Crystal; Space group; Method; Density of states within about 0.2 eV of the Fermi level [states/eV per atom]; Mean Fermi velocity [10⁵ m/s]; Spin polarisation near the Fermi level [%]; Largest spin moment on one atom [μB]
cubic AlZr2Mn; Fm-3m; GGA-PBE; 0.474; 2.571; -3.77; 0.243